Task: estimate the r²SCAN result for 121Sb Mössbauer spectroscopy of CeCrSbO6 [P-31c].
Answer: Sb isomer shift δ (vs. InSb) 7.74 mm/s, Mössbauer quadrupole coupling of antimony -1.53 mm/s, electric field gradient Vzz at Sb 3.49 ×10²¹ V/m² and EFG asymmetry (Sb) 0.01

Task: estimate the HSE result for RbSr2BiO5 [Immm].
Answer: computed smallest direct band-gap energy Eg,dir 2.88 eV, computed SOC-corrected band gap 2.84 eV and computed direct gap Eg,dir with spin-orbit coupling included 2.92 eV

Q: What does r²SCAN give for Y3Mg2Pt3In intermetallic [Amm2]?
A: The wavelength of the reflectance dip is 390 nm and the reflectivity at the dip wavelength is 39 %.

Q: What does r2SCAN+rVV10 give for C2H12F6N6Zr [P-1]?
A: The conduction-band density-of-states effective mass is 26 mₑ, the electron effective density of states (Nc) at 300 K is 3.3e+21 cm^-3, the energy separation to the next conduction band is 0.00 eV, the effective hole mass is 9.7 mₑ, the hole DOS mass mdh is 11 mₑ and the effective density of states for holes at T = 300 K is 9e+20 cm^-3.

Q: What does HSE give for Cs4(SH)2Se [I4/mmm]?
A: The computed smallest direct band-gap energy Eg,dir is 3.10 eV and the computed SOC-corrected band gap is 2.86 eV.

Task: estimate the r²SCAN result for thulium nickel arsenide (TmNi4As2) [P4_2/mnm].
Answer: electric field gradient Vzz at Ni -1.47 ×10²¹ V/m², EFG asymmetry (Ni) 0.08, Ni quadrupolar coupling magnitude 5.75 MHz, Ni NQR frequency ν_NQR (highest line) 2.88 MHz, electric field gradient Vzz at As 6.22 ×10²¹ V/m² and EFG asymmetry (As) 0.67

Q: What does r²SCAN give for Li4Cu3O6 [Cm]?
A: The mean Bader effective charge QB of Li is 0.89 e, the mean Bader effective charge QB of Cu is 1.20 e and the mean Bader effective charge QB of O is -1.19 e.

Q: What does r2SCAN+rVV10 give for Cs2AgCu2Br6 [C2/m]?
A: The cell volume per atom is 31.0 A^3/atom.

Q: What does r²SCAN give for Mn2Ga5 [P4/mbm]?
A: The average Bader volume of Mn is 12.1 Å3 and the average Bader volume of Ga is 15.9 Å3.

Q: What does HSE give for Ba2InBiO [P21/m]?
A: The computed bandgap energy is 0.42 eV.

Task: estimate the r²SCAN result for Ba2AuZn4Al3 intermetallic [P-4m2].
Answer: 5p-projected electron count per Ba site in the occupied bands 6.0, centre of gravity of the occupied Ba 5p states with respect to the Fermi energy -13.36 eV, 5d-projected electron count per Au site in the occupied bands 9.8, centre of gravity of the occupied Au 5d states with respect to the Fermi energy -4.70 eV, 3d-projected electron count per Zn site in the occupied bands 10 and centre of gravity of the occupied Zn 3d states with respect to the Fermi energy -7.34 eV

Q: What does r2SCAN+rVV10 shifted to the HSE06 gap give for thallium cobalt zirconium selenide (TlCoZrSe3) [P2_1/m]?
A: The refractive index in the long-wavelength limit is 3.24, the ε_inf is 10.5, the refractive index at 589 nm is 3.74, the birefringence in the long-wavelength limit is 0.434, the optical birefringence at 589 nm is 0.634 and the direct absorption edge (α = 1 μm⁻¹) is 1.17 eV.

Q: What does r2SCAN+U give for iron chromium oxide (FeCr2O4) [I4_1/amd]?
A: The stiffness coefficient c11 is 302 GPa, the stiffness coefficient c12 is 111 GPa, the stiffness coefficient c13 is 158 GPa, the stiffness coefficient c33 is 286 GPa, the stiffness coefficient c44 is 93.2 GPa and the stiffness coefficient c66 is 39.3 GPa.

Task: estimate the r²SCAN result for Mg2HfZr9 intermetallic [P4/mmm].
Answer: computed SOC-corrected band gap 0.00 eV

Task: estimate the r²SCAN result for yttrium oxide (Y2O3) [Pbca].
Answer: energy separation between the two highest valence bands 0.00 eV

Task: estimate the r2SCAN shifted to the HSE06 gap result for Li2Tl2SeS3 [C2].
Answer: refractive index in the long-wavelength limit 2.49, ε_inf 6.20, refractive index at 589 nm 2.96, birefringence in the long-wavelength limit 0.026, optical birefringence at 589 nm 0.086 and direct absorption edge (α = 1 μm⁻¹) 2.03 eV